TaCo3 (space group P6_3/mmc) by RPA@r²SCAN => formation enthalpy -0.14 eV/atom